Computed values

VPd(110) surface (#62), 7.9 Å film / HSE / computed Eg 0.00 eV
PtPd2Te6 (#148) / r²SCAN / computed Eg 0.00 eV
Au8ZnAl2(001) surface (#2), 19.8 Å film / r²SCAN / computed Eg 0.00 eV
Y3AsS2 (Immm), (100) surface, 3.9 Å film / HSE / computed Eg 0.00 eV